Computed values

- PrB6(111) on an YOF(0001) substrate: r2SCAN+rVV10 d_min (film–substrate) 2.47 Å, dipole potential step across the interface 0.883 eV
- WN(10-10) on a HgF2(111) substrate: r2SCAN+rVV10 d_min (film–substrate) 1.98 Å, dipole potential step across the interface -1.14 eV
- hexagonal Co(0001) on a CdCl2(0001) substrate, coincidence cell 2: r2SCAN+rVV10 d_min (film–substrate) 2.58 Å, dipole potential step across the interface 0.705 eV
- body-centered cubic W(110) on a TaBO4(110) substrate: r2SCAN+rVV10 d_min (film–substrate) 2.00 Å, dipole potential step across the interface -0.170 eV
- DyH2(111) on a BeO(11-20) substrate: r2SCAN+rVV10 d_min (film–substrate) 1.46 Å, dipole potential step across the interface -0.239 eV
- TaSi2(10-10) on a CaO(100) substrate, coincidence cell 2: r2SCAN+rVV10 d_min (film–substrate) 2.04 Å, dipole potential step across the interface 2.19 eV
- Ti2InN(0001) on a ZnGa2S4(100) substrate: r2SCAN+rVV10 d_min (film–substrate) 2.31 Å, dipole potential step across the interface -1.33 eV
- IrO2(100) on a CaSc2O4(100) substrate, coincidence cell 3: r2SCAN+rVV10 d_min (film–substrate) 1.96 Å, dipole potential step across the interface 2.07 eV
- TaN(10-10) (P-62m) on a GaF3(10-11) substrate, coincidence cell 2: r2SCAN+rVV10 d_min (film–substrate) 2.06 Å, dipole potential step across the interface -0.786 eV
- FeNi3(100) on a Si(100) substrate: r2SCAN+rVV10 d_min (film–substrate) 2.22 Å, dipole potential step across the interface -0.0655 eV
- Ta2AlC(0001) on an AlGaN2(010) [wurtzite (10-10)] substrate: r2SCAN+rVV10 d_min (film–substrate) 2.06 Å, dipole potential step across the interface 0.804 eV
- ZrH2(101) on a CdF2(110) substrate, coincidence cell 3: r2SCAN+rVV10 d_min (film–substrate) 2.06 Å, dipole potential step across the interface -0.169 eV
- F-43m BAs(110) on P3121 AlAsO4(01-12): r2SCAN+rVV10 d_min (film–substrate) 1.45 Å
- Al(110) on a ZnGa2O4(110) substrate, coincidence cell 3: r2SCAN+rVV10 d_min (film–substrate) 1.83 Å, dipole potential step across the interface 0.137 eV
- Fm-3m ErSb(100) on Pnnm In4Se3(010): r2SCAN+rVV10 d_min (film–substrate) 2.92 Å, dipole potential step across the interface -0.265 eV
- LiF(100) on a ZnAl2O4(100) substrate: r2SCAN+rVV10 d_min (film–substrate) 1.76 Å, dipole potential step across the interface -0.781 eV